DFT (LDA) predicts that ScSBr in C2/m, No. 12 (remark: doubtful: it includes the strain energy of another functional's geometry) has an E_f of -1.93 eV atom⁻¹.
hybrid DFT (HSE06) predicts that NbRh2 in P63/mmc, No. 194 has an E_f of -0.62 eV atom⁻¹.
hybrid DFT (HSE06) gives Ge2Sn7C in R3m, No. 160 an E_f of 0.41 eV atom⁻¹.
SOGGA11 predicts that NiAg3In2 in P2/m, No. 10 has an E_f of -0.02 eV atom⁻¹.
r2SCAN+D3(BJ) predicts that HfSnPtSe6 in R3 has an E_f of -0.75 eV atom⁻¹.
hybrid DFT (HSE06) predicts that KLiCdS2 in I-4m2, No. 119 has an E_f of -1.12 eV atom⁻¹.
DFT (PBEsol) gives In3GaAlAs5 in Imm2, No. 44 an E_f of -0.25 eV atom⁻¹.
DFT (PBEsol) gives In4NP2As in Amm2, No. 38 an E_f of -0.02 eV atom⁻¹.